RbBaP in P63/mmc by MACE-MPA-0 (machine-learned potential) → bulk modulus 31 GPa
Au2InScSe3S in P1 by PET-MAD-S 1.6 (machine-learned potential) → bulk modulus 36 GPa